First-principles data

Al2FeSe4 (I-4) by DFT-r2SCAN → electron DOS effective mass 4.8 mₑ, NC (300 K) 2.6e+20 cm^-3, energy of the next same-spin conduction band above the lowest conduction band 0.25 eV, effective hole mass 7.5 mₑ, hole density-of-states effective mass 9.6 mₑ, VB effective density of states at 300 K 7.5e+20 cm^-3
SrZnC2N4 (Cmcm) by DFT-r2SCAN → electron DOS effective mass 1.4 mₑ, NC (300 K) 4.2e+19 cm^-3, energy difference between the first and second conduction bands 0.06 eV, effective hole mass 1.7 mₑ, hole density-of-states effective mass 2.4 mₑ, VB effective density of states at 300 K 9.4e+19 cm^-3
Cu2LiAsS4 (I-42m) by DFT-r2SCAN → electron DOS effective mass 2.2 mₑ, NC (300 K) 8e+19 cm^-3, energy difference between the first and second conduction bands 1.19 eV, effective hole mass 0.89 mₑ, hole density-of-states effective mass 1.7 mₑ, VB effective density of states at 300 K 5.8e+19 cm^-3
CeRaN2 (P63/mmc) by DFT-r2SCAN → electron DOS effective mass 1.5 mₑ, NC (300 K) 4.4e+19 cm^-3, energy difference between the first and second conduction bands 0.21 eV, effective hole mass 1.1 mₑ, hole density-of-states effective mass 1.6 mₑ, VB effective density of states at 300 K 5.2e+19 cm^-3
RbK3Cu2P2 (Pm) by r2SCAN+rVV10 → electron DOS effective mass 0.49 mₑ, NC (300 K) 8.5e+18 cm^-3, energy difference between the first and second conduction bands 0.47 eV, effective hole mass 3.9 mₑ, hole density-of-states effective mass 4.5 mₑ, VB effective density of states at 300 K 2.4e+20 cm^-3
Tl2NdPmSe4 (P2/m) by r2SCAN+rVV10 → electron DOS effective mass 1.7 mₑ, NC (300 K) 5.7e+19 cm^-3, energy difference between the first and second conduction bands 0.02 eV, effective hole mass 0.29 mₑ, hole density-of-states effective mass 0.29 mₑ, VB effective density of states at 300 K 3.9e+18 cm^-3
YLaCl6 (R-3) by r2SCAN+rVV10 → electron DOS effective mass 22 mₑ, NC (300 K) 2.5e+21 cm^-3, energy difference between the first and second conduction bands 0.02 eV, effective hole mass 5.2 mₑ, hole density-of-states effective mass 15 mₑ, VB effective density of states at 300 K 1.5e+21 cm^-3
C28H18N6O10Zn2 (P-1) by r2SCAN+rVV10 → electron DOS effective mass 5.3 mₑ, NC (300 K) 3e+20 cm^-3, energy difference between the first and second conduction bands 1.05 eV, effective hole mass 8.0 mₑ, hole density-of-states effective mass 7.0 mₑ, VB effective density of states at 300 K 4.6e+20 cm^-3
WLaSrBaO6 (P-1) by r2SCAN+U → electron DOS effective mass 1.4 mₑ, NC (300 K) 4.2e+19 cm^-3, energy of the next same-spin conduction band above the lowest conduction band 0.00 eV, energy of the opposite-spin conduction band minimum above the CBM 0.29 eV, effective hole mass 5.5 mₑ, hole density-of-states effective mass 4.4 mₑ
C20H38N2O8 (P-1) by r2SCAN+rVV10 → electron DOS effective mass 5.8 mₑ, NC (300 K) 3.5e+20 cm^-3, energy difference between the first and second conduction bands 0.00 eV, effective hole mass 7.6 mₑ, hole density-of-states effective mass 7.5 mₑ, VB effective density of states at 300 K 5.2e+20 cm^-3
ScAg3Y2S6 (C2/m) by DFT-r2SCAN → electron DOS effective mass 2.9 mₑ, NC (300 K) 1.3e+20 cm^-3, energy difference between the first and second conduction bands 0.08 eV, effective hole mass 0.66 mₑ, hole density-of-states effective mass 0.82 mₑ, VB effective density of states at 300 K 1.9e+19 cm^-3
C2H18CoN2O12S2 (P-1) by r2SCAN+U+rVV10 → electron DOS effective mass 20 mₑ, NC (300 K) 2.3e+21 cm^-3, energy of the next same-spin conduction band above the lowest conduction band 1.04 eV, energy of the opposite-spin conduction band minimum above the CBM 1.35 eV, effective hole mass 22 mₑ, hole density-of-states effective mass 10 mₑ